{"formula": "Au3Ag2Sn", "sg": "R32", "xc": "HSE06 hybrid DFT", "density of states within about 0.2 eV of the Fermi level [states/eV per atom]": 0.201, "shear modulus (Hill average) [GPa]": 25.28, "Young's modulus (Hill average) [GPa]": 70.47, "elastic constant C11 [GPa]": 143.5, "elastic constant C12 [GPa]": 114.3, "elastic constant C13 [GPa]": 79.37}
{"formula": "NbV2C2", "sg": "R-3m", "xc": "r2SCAN meta-GGA", "lattice constant a [Å]": 3.022, "lattice constant c [Å]": 21.10, "density [g/cm³]": 6.532, "mean distance to the nearest neighbour [Å]": 2.058}
{"formula": "InSbGeTe4", "sg": "R3m", "case": "biaxially strained by +2% in the (0001) plane", "xc": "LDA (VWN)", "remark": "doubtful: the gap is so narrow that the bands may be crossed or inverted", "calculated smallest direct gap [eV]": 0.536}
{"formula": "ordered Cd0.2Mg0.4Zn0.4S0.4Te0.6", "sg": "Cm", "xc": "r²SCAN+rVV10", "energy of mixing from CdZn4S2Te3 and CdMg4S2Te3 in the Cm structure [meV/atom]": 28.11}
{"formula": "WSe3 (tungsten triselenide)", "sg": "Pbcm", "xc": "r2SCAN meta-GGA", "formation energy [eV per atom]": 0.0}
{"formula": "Pb2O3", "sg": "P21/c", "case": "+3% uniaxial strain along [100]", "xc": "GGA-PBEsol", "energy relative to the unstrained cell [meV/atom]": 4.584, "uniaxial stress, positive in tension [GPa]": 3.134}
{"formula": "Au2GeSTe2", "sg": "P3m1", "xc": "DFT-LDA", "density of states within about 0.2 eV of the Fermi level [states/eV per atom]": 0.452}
{"formula": "ScAlSn", "sg": "I4/mmm", "xc": "SG4", "calculated band gap [eV]": 0.0}
{"formula": "RhNi2Al3", "sg": "P-3m1", "xc": "HSE06 hybrid DFT", "formation energy [eV per atom]": -0.9}
{"formula": "GaSbO4", "sg": "F-43m", "xc": "GGA-PBEsol", "shear modulus (Hill average) [GPa]": 19.34, "Young's modulus (Hill average) [GPa]": 54.09, "elastic constant C11 [GPa]": 101.2, "elastic constant C12 [GPa]": 82.48, "elastic constant C44 [GPa]": 31.26}
{"formula": "TaNbMoP3", "sg": "R3", "xc": "GGA-PBEsol", "formation energy [eV per atom]": -1.0}
{"formula": "CaYPdAg", "sg": "F-43m", "xc": "MACE-MPA-0 (machine-learned potential)", "volume [Å³ per atom]": 23}
{"formula": "Sr2ZnSe2F2", "sg": "P-4m2", "xc": "GGA-PBEsol", "remark": "doubtful", "hole mass (harmonic mean over directions) [m_e]": 0.700}
{"formula": "YCr2Ga2C", "sg": "P4/mmm", "xc": "HSE06 hybrid DFT", "formation energy [eV per atom]": -0.3}
{"formula": "La4Mg3Ga", "sg": "R-3m", "case": "+1.5% uniaxial deformation along [1-100]", "xc": "HSEsol", "calculated band gap [eV]": 0.0}
{"formula": "ordered In0.25Al0.75N", "sg": "Pm", "xc": "r2SCAN meta-GGA", "shortest distance from N to its first shell of neighbours [Å]": 1.835, "longest distance from N to its first shell of neighbours [Å]": 2.159}